Simulation summary

- reaction Rh(CH2CHCHCH2)(Cp)* → Rh(CH2CHCHCH2)* + (Cp)* on Rh(211): harmonic transition-state theory on r2SCAN+rVV10//rev-vdW-DF2 (remark: the same calculation in rev-vdW-DF2 missed its lab check on barriers; no saddle, and the path may rise further; the slab's lower magnetic state isn't used) log10 of the forward rate constant in s⁻¹ (200 °C) 11.6, log10 of the forward rate constant in s⁻¹ (300 °C) 11.9, log10 of the forward rate constant in s⁻¹ (400 °C) 12.0, log10 of the backward rate constant in s⁻¹ (300 °C, per site at unit coverages) 1.9, log10 of the reaction probability per collision from the gas (300 °C) 0.0